DFT results

At the r2SCAN on r2SCAN+rVV10 geometries level, a surface Al atom (bonded to H and 3 O; 0.6 Å above the adsorbate-free surface's top heavy atom) beside the adsorbed product of the step H2 → H* + H* (H2 dissociates at a bond to H) on clean α-Al2O3(0001) (areal coverage of 0.73 per square nanometer) (remark: the product may have lower forms) shows an Al Bader charge (ground state) of 2.41 e and a Bader charge of Al with the core hole (hole charge included) of 2.74 e.
At the r2SCAN on r2SCAN+rVV10 geometries level, an Al atom (in C2H6Al; bonded to 2 C, and to Br of the surface) of reacted AlMe3 (split into C2H6AlBr (with Br from the slab, with no bond to the surface) and CH3 (on Si)) on Si(100)-(2×1):Br with Br–Si–Si–Br dimers (areal coverage of 0.85 per square nanometer) (remark: other products may be lower) shows an Al Bader charge (ground state) of 2.24 e, a Bader charge of Al with the core hole (hole charge included) of 2.19 e and a Bader electrons gained by the adsorbate upon core-hole creation (overestimates the charge transfer) of 0.43.